With DFT-PBEsol, we obtain for a free-standing 2D crystal of GeCrTe3 a net magnetic moment μ of 0.60 μ_B/atom.